Calculated properties

AgRh2Se4 in I41/amd, tellurium at the selenium position (Te_Se), 1 out of 16 by HSE06 → substitutional energy 0.08 eV
Ru2IrCo in P-6m2 by r2SCAN → lattice parameter along the a axis 2.683 Å, lattice constant c 16.83 Å, mass density 14.35 g/cc, mean nearest-neighbour (NN) spacing 2.596 Å, closest atom–atom distance 2.548 Å